| compound | system | method | remark | result |
|---|---|---|---|---|
| SnSSe (S-Sn-Se from the bottom) on GaSe bilayer with the GaSe layer on AbbA and the SnSSe layer on BaC sites | stacking sequence read from the bottom up, capital letters denote anions, lattice-matched by strain | r2SCAN+rVV10 | not checked against measurements | interlayer spacing d (between the facing atomic planes) 3.173 Å; electrostatic potential difference (vacuum above minus vacuum below) 216.6 mV; interlayer C-mode frequency (rigid-layer approximation) 14.8 1/cm; layer-breathing mode (LBM) frequency for rigid layers 27.2 1/cm; electron transfer from the bottom layer to the top layer 2.76 ×10¹² cm⁻² |
| bilayer of GaSe-type Ga2SeTe (Te-Ga-Ga-Se from the bottom) on SnSe2 in AbC AccA stacking | stacking sequence read from the bottom up, capital letters denote anions, lattice-matched by strain | LDA | not checked against measurements; rough, as the gap is nearly or fully closed | interlayer spacing d (between the facing atomic planes) 3.014 Å; electrostatic potential difference (vacuum above minus vacuum below) 133.7 mV; interlayer C-mode frequency (rigid-layer approximation) 17.9 1/cm; layer-breathing mode (LBM) frequency for rigid layers 27.7 1/cm |
| SnSSe (S/Sn/Se, bottom to top) atop monolayer SnS$_{2}$, AbC AcB stacking | stacking sequence read from the bottom up, capital letters denote anions, lattice-matched by strain | LDA | not checked against measurements | interlayer spacing d (between the facing atomic planes) 2.746 Å; electrostatic potential difference (vacuum above minus vacuum below) 328.8 mV; interlayer C-mode frequency (rigid-layer approximation) 21.9 1/cm; layer-breathing mode (LBM) frequency for rigid layers 32.6 1/cm |
| antiparallel bilayer of GaSe-type AlSe on GaSe in AbbA BaaB stacking | stacking sequence read from the bottom up, capital letters denote anions, lattice-matched by strain | r2SCAN+rVV10 | not checked against measurements | interlayer spacing d (between the facing atomic planes) 3.358 Å; electrostatic potential difference (vacuum above minus vacuum below) 27.5 mV; interlayer C-mode frequency (rigid-layer approximation) 13.4 1/cm; layer-breathing mode (LBM) frequency for rigid layers 27.2 1/cm; electron transfer from the bottom layer to the top layer -0.65 ×10¹² cm⁻² |
| bilayer of GaSe-type Ga2SeTe (Te-Ga-Ga-Se from the bottom) on ZrSe2 in AbC AccA stacking | stacking sequence read from the bottom up, capital letters denote anions, lattice-matched by strain | r2SCAN+rVV10 | not checked against measurements; rough, as the gap is nearly or fully closed | interlayer spacing d (between the facing atomic planes) 3.309 Å; electrostatic potential difference (vacuum above minus vacuum below) -212.1 mV; interlayer C-mode frequency (rigid-layer approximation) 14.5 1/cm; layer-breathing mode (LBM) frequency for rigid layers 27.6 1/cm; electron transfer from the bottom layer to the top layer -3.44 ×10¹² cm⁻² |
| a bilayer of BiTeBr (Te-Bi-Br from the bottom) in AbC BcA stacking | sites lettered from the bottom, anions in capitals | r2SCAN+rVV10 | - | interlayer spacing d (between the facing atomic planes) 3.206 Å; interlayer C-mode frequency (rigid-layer approximation) 11.0 1/cm; layer-breathing mode (LBM) frequency for rigid layers 21.8 1/cm |
| a parallel bilayer of H-WTe2 on GaS in AbbA BcB stacking | sites lettered from the bottom, anions in capitals, strained to a common lattice | LDA | not checked against measurements | interlayer spacing d (between the facing atomic planes) 3.271 Å; electrostatic potential difference (vacuum above minus vacuum below) -18.0 mV; interlayer C-mode frequency (rigid-layer approximation) 13.4 1/cm; layer-breathing mode (LBM) frequency for rigid layers 25.0 1/cm |